Computed values

Q: What does DD-PBE0 on HSE06 geometries give for a defect pair of a hafnium substitutional on aluminum and an yttrium substitutional on aluminum in AlN (charge -1, spin 1, about Cs symmetry, nucleus: Al with 4 N at 1.86 to 1.93 Å, 3.05 Å from the atom with the most spin) (remark: the isotropic part lacks core polarization)?
A: The isotropic ²⁷Al hyperfine coupling a is 17.1 MHz and the axial ²⁷Al hyperfine coupling b (A∥ = a + 2b) is 0.66 MHz.

Task: estimate the DD-PBE0 on HSE06 geometries result for an oxygen divacancy in theta-Al₂O₃ (charge +1, spin 1/2, on the O site with 3 Al at a mean 1.83 Å and the O site with 3 Al at a mean 1.79 Å, about C1 symmetry, nucleus: Al with 2 O at 1.78 to 1.81 Å, with the most spin) (remark: this charge is never the stable one; the isotropic part lacks core polarization).
Answer: isotropic ²⁷Al hyperfine coupling a -16.5 MHz and axial ²⁷Al hyperfine coupling b (A∥ = a + 2b) 27.6 MHz